Calculated properties

With r2SCAN molecular dynamics, we obtain for the recoil ejection of NH from the surface of β-Si3N4(0001) with 6.0 F and 6.0 NH per nm² (kick 50° from the outward normal at a random open azimuth to the group NH as a whole, which has 2 N-Si bonds to the surface and whose N lies 1.32 Å below the highest atom, 1.50 nm² cell at 0 K) (remark: not checked against measurements) an outward kinetic energy left to the NH once it has escaped (estimated after a recoil of 11.63 eV) of 1.15 eV, an outward kinetic energy left to the NH once it has escaped (estimated after a recoil of 13.22 eV) of 2.51 eV and an outward kinetic energy left to the NH once it has escaped (estimated after a recoil of 17.06 eV) of 3.72 eV.